Compound & Space group & System & Method & Remark & Result \\
\hline
monoclinic MgMoSe$_4$Ti & Cm & - & r²SCAN & - & bulk modulus B$_0$ 72 GPa \\
cubic NScZr$_3$ & Pm$\bar{3}$m & - & r²SCAN & - & photon-energy span of the hyperbolic band 0.00 eV; C* 5; color coordinate L* 73; a* (CIE 1976 L*a*b*) 3; b* -4; lowest plasma energy E$_p$ over electric-field directions 3.41 eV \\
rhombohedral HfLiS$_2$ & R3m & - & r²SCAN+rVV10 & - & ω$_p$,a 5.21 eV; plasma frequency ω$_p$ along b 5.21 eV; Drude plasma frequency for E ∥ c 1.18 eV; largest principal plasma frequency 5.21 eV \\
orthorhombic Al$_4$Au$_3$Si$_2$Th$_2$ & Cmmm & - & r²SCAN, with independent particles & - & film k at 193 nm 2.10; film RI at 193 nm 1.33; thickness for OD 3 at 193 nm 53 nm \\
cubic HgIn$_2$O$_4$ & Fd$\bar{3}$m & wavelength: 520, thickness: 2000, diameter: 50, bias: 3, gap: HSE06, bands: semilocal, hole mobility: 20 & a device simulation on DFT inputs & with an input set by hand & hole mobility in the photodiode 20.0 cm2/V·s \\
orthorhombic Al$_3$N$_4$Sc & Amm2 & - & HSE06, without spin-orbit coupling & - & computed absorber energy bandgap (E$_g$) in the photodiode 4.13 eV \\
monoclinic MgO$_4$Te & P2/c & - & HSE06 with independent particles & - & Abbe number from the HSE06 band structure 36.4; independent-particle optical dielectric constant from the HSE06 band structure 3.43; α$_{HSE06}$(193 nm) 20.42 per μm \\
orthorhombic AlCNSi(120) surface & Pmn2$_1$ & - & r²SCAN+rVV10 & - & surface energy per unit area 2.81 J/m^2 \\
ScHf3Zr2 & P6mm & - & r²SCAN & - & density ρ 9.42 g/cm3; cohesive energy E$_c$ 5.74 eV/atom; density of states at the Fermi energy 0.504 per eV per atom \\
monoclinic GaAlO3 & C2/m & - & r²SCANh & - & net magnetization 0.00 μ_B/atom \\
tetragonal MgSe$_4$Zn$_3$ & I$\bar{4}$2m & - & HSE06 with independent particles, at long wavelengths & - & long-wavelength birefringence in the independent-particle approximation with HSE06 bands 0.000; independent-particle refractive index n(λ → ∞) from the HSE06 band structure 2.31 \\
trigonal LiNb$_2$Se$_4$ & P$\bar{3}$m1 & - & r²SCAN+rVV10 & - & bulk modulus B$_0$ 56 GPa \\
rhombohedral AlPSZn & R3m & - & r²SCAN+rVV10 & - & orientationally averaged coefficient of linear thermal expansion α$_L$ at 300 K from fully quasiharmonic r²SCAN calculations 5.5 10⁻⁶/K; proportion of the positive part of the thermal expansion coefficient α at 300 K cancelled by phonons with Grüneisen parameter γ < 0, from the r2SCAN functional 11 %; adiabatic temperature change with pressure dT_ad/dP (300 K, r2SCAN with dispersion) 2.71 K/GPa \\
rhombohedral PbTe$_2$ & R$\bar{3}$m & - & optB86b-vdW & - & net magnetization 0.00 μ_B/atom \\
orthorhombic Cu$_3$O$_9$W$_2$ & Pnma & - & Meep, on r²SCAN+U with the gap of HSE06 & - & WGP ER (λ = 193 nm) 12.0 dB; TM transmittance of the wire-grid polarizer at 193 nm 47 % \\
InGeTe & R-3m & - & r²SCAN+rVV10 & - & phonon mean-free-path at a normalised accumulated thermal conductivity of 0.5 at 300 K (Peierls–Boltzmann equation, r²SCAN) 83.2 nm; fractional four-phonon contribution to the inverse lifetime of heat-carrying phonons at 300 K from Boltzmann transport theory at the r2SCAN level 17.1 % \\
Sc3AgS & Pnma & - & HSE06 & without scattering by electrons; metallic, and in good metals electrons carry most of the heat; the lattice part leaves out scattering by electrons, so may be too high & charge-carrier thermal conductivity LσT at 300 K calculated with r²SCAN 7.60 W/(m·K); lattice thermal conductivity κ$_a$ at 300 K (Boltzmann transport, HSE06 hybrid functional) 2.79 W/(m·K); lattice thermal conductivity along the b axis at 300 K from the Boltzmann transport equation with HSE06 4.21 W/(m·K); c-axis κ$_l$ at T = 300 K obtained by solving the BTE at the HSE06 level 2.19 W/(m·K); average isotopically pure lattice thermal conductivity at 300 K (BTE, HSE06) 3.08 W/(m·K); κ$_{ph}$ at 300 K along the most thermally conductive direction, from the BTE at the HSE06 level 4.21 W/(m·K) \\
monoclinic CuRhZr$_2$ & P2$_1$/m & - & r²SCAN & - & principal plasma energy ratio ħω_p,mid/ħω_p,max 0.94; planar-surface α$_s$ 42 %; visible light transmittance of a film 10 nm thick 25 %; −ε$_1$/ε$_2$ at 633 nm 0.09; reflectance (633 nm) 55 %; reflectance contrast between polarisations at 633 nm 10 points \\
trigonal InNOZn & P3m1 & - & r²SCAN & - & computed direct gap E$_g$^dir 0.28 eV \\
rhombohedral CdMgSTe & R3m & - & r²SCAN+rVV10 & - & κ$_L$ along a at 300 K (BTE, r2SCAN) 7.84 W/(m·K); r2SCAN lattice thermal conductivity κ$_L$ in the b direction at 300 K from the phonon Boltzmann equation 7.84 W/(m·K); r2SCAN BTE lattice thermal conductivity along c at 300 K 5.22 W/(m·K); phonon mean-free-path at a normalised accumulated thermal conductivity of 0.5 at 300 K (Peierls–Boltzmann equation, r²SCAN) 25.7 nm; average lattice thermal conductivity κ$_L$ at 300 K without isotope scattering (Boltzmann transport equation, r2SCAN) 7.17 W/(m·K); fractional four-phonon contribution to the inverse lifetime of heat-carrying phonons at 300 K from Boltzmann transport theory at the r2SCAN level 23.3 % \\
CaSnP & P4/nmm & - & r²SCAN+rVV10 & - & net magnetization 0.00 μ_B/atom \\
orthorhombic cadmium orthosilicate & Imma & - & r²SCAN & - & elastic shear modulus 52 GPa; modulus of elasticity in tension 142 GPa \\
monoclinic AlNaP$_3$Sr$_2$ & C2/m & - & r²SCAN+rVV10 & - & formation energy from the elements -1.07 eV/atom \\
hexagonal N$_2$Sc$_3$Tl & P6$_3$/mmc & - & r²SCAN & - & formation energy from the elements -1.59 eV/atom \\